| Crystal | System | Functional | Remark | Core-level Si 2p binding-energy shift (relative to the perfect crystal) [eV] |
|---|---|---|---|---|
| silicon (Si) | complex formed by a substitutional S impurity and a substitutional Te impurity, charge +2, atom: Si with 1 S at 2.28 Å and 3 Si at 2.33 to 2.37 Å, 2.3 Å from the defect | PBEsol ΔSCF on r2SCAN geometries | such values missed their lab check; one k-point can split like atoms by about 0.3 eV; the frozen core may make Si's shifts 10 to 20% too large; less sure, as charge may have moved towards the hole | 1.27 |